Computed values

| formula | space group | system | measured | method | remark | result |
|---|---|---|---|---|---|---|
| full-Heusler Fe$_{2}$SiZr | - | neutral zirconium vacancy (V$_{\mathrm{Zr}}$), 32-atom cell | - | PBEsol+DMFT | - | maximum long-time d-shell magnetic moment in the paramagnetic phase 1.431 μB; maximum instantaneous local moment of a d shell 2.236 μB |
| tetragonal CuMg$_{4}$Zn(1 0 0) | I422 | 13.1 Å film | - | mBEEF | - | E$_{vac}$ − E$_{F}$ 3.57 eV |
| tetragonal CaCl$_{3}$Rb(1 0 0) | I4/mcm | 14.7 Å film | - | r2SCAN meta-GGA | - | surface formation energy 0.30 J/m^2 |
| trigonal Pt$_{3}$S$_{8}$Ti | P$\bar{3}$m1 | neutral titanium vacancy (V$_{\mathrm{Ti}}$), 48-atom cell, from the pure elements | - | optB88-vdW | doubtful: it includes the strain energy of another functional's geometry | formation enthalpy 7.06 eV |
| Sc3RuCoAl3Ga | P-6, hexagonal | - | - | GGA-PBEsol | - | E$_{form}$ -0.61 eV/atom |
| monoclinic AcSe$_{4}$Tl$_{2}$Y | P2/m | cadmium dopant on a thallium site (Cd$_{\mathrm{Tl}}$) (site 1 of 2), 1 in 8 | - | HSE06 hybrid DFT | doubtful: a hybrid seldom loses a moment, so this one has probably kept a false state from its start | computed largest gap near E$_{F}$ 1.187 eV; computed gap between the highest occupied and lowest unoccupied levels 0.000 eV; net magnetic moment of the simulation cell (spin only) 0.000 μB; max. atomic spin moment m$_{s}$ 0.000 μB |
| monoclinic C$_{4}$S$_{4}$V$_{7}$Zr | C2/m | close pair | - | r2SCAN+D3(BJ)-ATM | - | electronic DOS in a window of about ±0.4 eV centered on the Fermi energy 0.640 states/eV per atom; defect–defect interaction energy (negative if attractive) -0.177 eV |
| tetragonal Al$_{2}$GaV$_{5}$(1 0 0) | I4/mmm | 7.3 Å film | - | r2SCAN meta-GGA | - | surface formation energy 2.13 J/m^2 |
| trigonal As$_{5}$In$_{8}$P$_{3}$ | P3m1 | neutral arsenic vacancy (V$_{\mathrm{As}}$) (site 4 of 5), 48-atom cell, from the pure elements | - | GGA-PBEsol | doubtful | formation enthalpy 2.21 eV |
| rhombohedral Cu$_{2}$Ge$_{2}$Ni$_{3}$ | R$\bar{3}$m | neutral copper vacancy (V$_{\mathrm{Cu}}$), 28-atom cell, from the pure elements | - | DFT-LDA | doubtful: it includes the strain energy of another functional's geometry | formation enthalpy 0.99 eV |
| 3R-CuO$_{2}$Y | - | scandium dopant on a copper site (Sc$_{\mathrm{Cu}}$), 1 in 7 | - | r2SCAN meta-GGA | - | substitution energy -1.38 eV |
| monoclinic Al$_{2}$CsKTe$_{4}$ | C2 | - | - | r2SCAN meta-GGA | - | average nearest-neighbor distance around Cs (CN = 8) 3.986 Å; average nearest-neighbor distance around K (CN = 8) 3.981 Å |
| tetragonal Ir$_{2}$PdSi$_{2}$(1 0 0) | P4/mbm | 17.5 Å film | - | DFT-LDA | doubtful: it includes the strain energy of another functional's geometry | surface formation energy 2.45 J/m^2 |
| monoclinic BrLiO$_{2}$Po(0 0 1) | P2$_{1}$/m | 14.4 Å film | - | HSE06 hybrid DFT | - | computed min. direct gap 2.966 eV |
| cubic AgPd$_{2}$Sn(1 1 0) | Fm$\bar{3}$m | 9.0 Å film | - | r2SCAN meta-GGA | - | E$_{vac}$ − E$_{F}$ 4.69 eV |
| tetragonal Cu$_{2}$FeMnTe$_{4}$ | P$\bar{4}$2m | - | - | WC | not the ground state; doubtful: the cell and its end members may not have kept one structure | mixing enthalpy with respect to P$\bar{4}$3m MnCu$_{3}$Te$_{4}$ and P$\bar{4}$3m MnFe$_{3}$Te$_{4}$ -16.95 meV/atom |
| tetragonal O$_{4}$Sr$_{5}$(1 0 0) | I4/m | 8.2 Å film | - | r2SCAN meta-GGA | - | surface formation energy 0.64 J/m^2 |
| UPS | P4/nmm | (100) surface, 3.7 Å film | - | r2SCAN meta-GGA | doubtful: it includes the strain energy of another functional's geometry | surface formation energy 0.82 J/m^2 |
| Mg3Au2In | P4/mmm | - | - | OFR2 | - | E$_{form}$ -0.42 eV/atom |
| rhombohedral Cd$_{3}$Hg$_{2}$S$_{2}$Te$_{3}$ | R3m | - | - | HISS | - | computed min. direct gap 0.279 eV |
| In3Se2S2 | C2/m | (110) surface, 3.7 Å film | - | r2SCAN meta-GGA | - | surface formation energy 0.39 J/m^2 |
| Ir3Cu4Al3 | P2/m | (100) surface, 22.5 Å film | - | r2SCAN meta-GGA | doubtful: the cells may differ in a second way, such as a distortion that only some of them made, so their differences needn't come from the stated change | electronic DOS in a window of about ±0.2 eV centered on the Fermi energy 0.428 states/eV per atom |
| orthorhombic HgS | Pmmn | - | HgS (α (cinnabar), P3121): band gap = 2.03 eV (298 K, direct) | HSE06 hybrid DFT | - | computed band gap 0.75 eV |
| Zr2WGe2 | P4/mbm | (100) surface, 6.8 Å film | - | r2SCAN meta-GGA | - | mean nearest-neighbour (NN) spacing 2.689 Å; extent of the slab's atomic coordinates along the surface normal 5.660 Å; minimum atomic pair distance r$_{min}$ 2.644 Å |
| CdBi2PbO6 | R3 | H substituting for O (site 1 of 2), 1 in 24 | - | GGA-PBEsol | - | computed gap between the highest occupied and lowest unoccupied levels 0.181 eV |
| monoclinic As$_{2}$BaGeO$_{8}$ | C2/m | neutral germanium self-interstitial (Ge$_{\mathrm{i}}$), 36-atom cell, from the pure elements | - | HSE06 hybrid DFT | - | formation enthalpy 1.68 eV |
| hexagonal GeRh$_{2}$SiZn$_{4}$(11$\bar{2}$0) | P$\bar{6}$m2 | 4.1 Å film | - | HSE06 hybrid DFT | - | E$_{vac}$ − E$_{F}$ 4.58 eV |
| orthorhombic Al$_{3}$As$_{2}$GaSb$_{2}$ | Amm2 | - | - | r2SCAN meta-GGA | - | orientationally averaged effective hole mass (harmonic average) 0.243 mₑ; mixing enthalpy with respect to Cmmm Al$_{2}$SbAs and Cmmm Ga$_{2}$SbAs 5.145 meV/atom |
| monoclinic MoTa$_{8}$V | Cm | - | - | MACE-MPA-0 (machine-learned potential) | - | G$_{H}$ 47.27 GPa; polycrystalline Young's modulus (Hill) 131.8 GPa; frequency of the highest optical mode at Γ in the computed cell 175.5 cm⁻¹; mixing enthalpy with respect to C2/m V$_{9}$Mo and C2/m Ta$_{9}$Mo 14.35 meV/atom; polycrystalline Poisson's ratio ν (Hill average) 0.394; polycrystalline longitudinal elastic wave velocity v$_{l}$ 4.221 km/s |
| triclinic La$_{3}$LuO$_{24}$W$_{6}$ | P1 | - | - | r2SCAN meta-GGA | - | photon energy at which the absorption coefficient reaches 10 μm⁻¹ 4.471 eV; optical reflectivity at a wavelength of 589 nm 13.47 %; index of refraction at 589 nm 2.160; extinction coefficient κ (λ = 589 nm) 0.000; index of refraction at 193 nm 2.084; extinction coefficient κ (λ = 193 nm) 1.105 |
| tetragonal AsGaInP | P$\bar{4}$m2 | antimony dopant on a phosphorus site (Sb$_{\mathrm{P}}$) (next to 4 In), 1 in 8 | - | HSE06 hybrid DFT | - | computed largest gap near E$_{F}$ 1.038 eV; computed gap between the highest occupied and lowest unoccupied levels 1.038 eV |
| hexagonal FeNi$_{6}$Pt | P$\bar{6}$m2 | - | - | PET-OMat-S (machine-learned potential) | - | atomic volume 11.6 Å³ per atom |